DFT results

r2SCAN + Boltzmann transport with a constant mean free path predicts that Au₄Ca₃ (space group R3̄, rhombohedral) (r2SCAN lattice parameters and atomic positions) (remark: this method missed its lab check; the bands' parts of the mean Hall coefficient nearly cancel, so unequal scattering could change even its sign) has a Hall carrier concentration nH at 295 K (from the magnitude of the mean RH) of 2.14 ×10²² cm⁻³ and a ratio of Hall mobility to mean free path (in nm) at 295 K of 1.28 cm²/(V s). r2SCAN + Boltzmann transport with a constant mean free path gives Ga₆La (space group P4/nbm, tetragonal) (r2SCAN lattice parameters and atomic positions) (remark: this method missed its lab check; so anisotropic that a polycrystal's value can lie far from the mean) a Hall carrier concentration nH at 295 K (from the magnitude of the mean RH) of 0.677 ×10²² cm⁻³ and a ratio of Hall mobility to mean free path (in nm) at 295 K of 3.18 cm²/(V s). HSE06 + Boltzmann transport with a constant mean free path predicts that TaB (space group Cmcm) (r2SCAN structure, axes c < a < b) (remark: the same calculation in r2SCAN missed its lab check) has a Hall carrier concentration nH at 295 K (from the magnitude of the mean RH) of 0.966 ×10²² cm⁻³ and a ratio of Hall mobility to mean free path (in nm) at 295 K of 4.39 cm²/(V s). r2SCAN + Boltzmann transport with a constant mean free path predicts that B2 TiOs (space group Pm-3m) (r2SCAN structure) (remark: this method missed its lab check) has a Hall carrier concentration nH at 295 K (from the magnitude of the mean RH) of 1.78 ×10²² cm⁻³ and a ratio of Hall mobility to mean free path (in nm) at 295 K of 1.60 cm²/(V s). PBEsol + Boltzmann transport with a constant mean free path gives Rh₇Sc₄Ge₆ (space group Im3̄m, cubic) (r2SCAN lattice parameters and atomic positions) (remark: the same calculation in r2SCAN missed its lab check) a Hall carrier concentration nH at 295 K (from the magnitude of the mean RH) of 1.23 ×10²² cm⁻³ and a ratio of Hall mobility to mean free path (in nm) at 295 K of 2.53 cm²/(V s). r2SCAN + spin-orbit coupling + Boltzmann transport with a constant mean free path gives Be₁₂Ta (space group I4/mmm, tetragonal) (r2SCAN lattice parameters and atomic positions) (remark: the same calculation in r2SCAN missed its lab check) a Hall carrier concentration nH at 295 K (from the magnitude of the mean RH) of 3.35 ×10²² cm⁻³ and a ratio of Hall mobility to mean free path (in nm) at 295 K of 1.15 cm²/(V s). HSE06 + Boltzmann transport with a constant mean free path predicts that B20 rhodium silicide (r2SCAN lattice parameters and atomic positions) (remark: the same calculation in r2SCAN missed its lab check; the mean Hall coefficient's sign depends on the scattering that is assumed) has a Hall carrier concentration nH at 295 K (from the magnitude of the mean RH) of 0.768 ×10²² cm⁻³ and a ratio of Hall mobility to mean free path (in nm) at 295 K of 0.870 cm²/(V s). r2SCAN + Boltzmann transport with a constant mean free path predicts that Au2Al (space group Pnma) (r2SCAN structure, axes b < a < c) (remark: this method missed its lab check) has a Hall carrier concentration nH at 295 K (from the magnitude of the mean RH) of 2.18 ×10²² cm⁻³ and a ratio of Hall mobility to mean free path (in nm) at 295 K of 1.91 cm²/(V s). PBEsol + Boltzmann transport with a constant mean free path gives Re₂N (space group P6₃/mmc, hexagonal) (r2SCAN lattice parameters and atomic positions) (remark: the same calculation in r2SCAN missed its lab check) a Hall carrier concentration nH at 295 K (from the magnitude of the mean RH) of 8.79 ×10²² cm⁻³ and a ratio of Hall mobility to mean free path (in nm) at 295 K of 0.695 cm²/(V s). r2SCAN + Boltzmann transport with a constant mean free path gives C40 niobium digermanide (r2SCAN lattice parameters and atomic positions) (remark: this method missed its lab check) a Hall carrier concentration nH at 295 K (from the magnitude of the mean RH) of 2.39 ×10²² cm⁻³ and a ratio of Hall mobility to mean free path (in nm) at 295 K of 1.47 cm²/(V s). HSE06 + Boltzmann transport with a constant mean free path gives Pd₄Nb₅P₄ (space group I4/m, tetragonal) (r2SCAN lattice parameters and atomic positions) (remark: the same calculation in r2SCAN missed its lab check) a Hall carrier concentration nH at 295 K (from the magnitude of the mean RH) of 1.73 ×10²² cm⁻³ and a ratio of Hall mobility to mean free path (in nm) at 295 K of 1.48 cm²/(V s). HSE06 + Boltzmann transport with a constant mean free path predicts that TaInS₂ (space group P6₃/mmc, hexagonal) (r2SCAN lattice parameters and atomic positions) (remark: the same calculation in r2SCAN missed its lab check; without dispersion, so weakly bound layers or chains may lie too far apart; so anisotropic that a polycrystal's value can lie far from the mean) has a Hall carrier concentration nH at 295 K (from the magnitude of the mean RH) of 3.04 ×10²² cm⁻³ and a ratio of Hall mobility to mean free path (in nm) at 295 K of 0.932 cm²/(V s).